Simulation summary

Compound & Symmetry & Case & Method & V/N [Å³/atom] \\
\hline
orthorhombic Ga2AlPAs2 & Imm2 & +1.2% [001] uniaxial strain & PBE & 23 \\
cubic Sr2HfSnO6 & Fm-3m & - & PBE & 14 \\